Computed values

Q: What does DFT (r2SCAN) give for a Ga-for-Sn substitution (Ga_Sn) in rutile tin dioxide (q = +1)?
A: The minimum principal value of the onsite force-constant tensor Φii of the gallium atom is 10.6 eV/Å², the middle eigenvalue of the on-site force-constant matrix of Ga is 21.6 eV/Å² and the Ga self-force constant along the stiffest principal axis is 22.6 eV/Å².